Simulation summary

Compound; Symmetry; Case; Functional; Remark; Formation energy E_f of the defect with charge +3 for a Fermi level at the top of the valence band [eV]; Formation energy for E_F in the middle of the band gap [eV]
MgSe2Zn; P-4m2; aluminum interstitial, ordered alloy, under the most favorable growth conditions for the defect, Δμ_Al = -0.1 eV relative to the elemental phase; r2SCAN+rVV10 with HSE06 band edges; "a lower state may be missing; an unsure finite-size correction; not checked against measurements"; -2.36; 2.06